DFT results

1. AlCuPd<sub>2</sub> (No. 225), (221) slab: DFT-r2SCAN electron work function 4.50 eV
2. Ni2Pd4Cu3In3 (I4/mmm), (116) surface, no spin: DFT-r2SCAN electron work function 4.64 eV
3. In<sub>7</sub>Pt<sub>2</sub>Ca (No. 139), (116) slab: DFT-r2SCAN electron work function 4.05 eV
4. RhPdZnBi (Cmcm), (010) surface: DFT-PBEsol electron work function 4.07 eV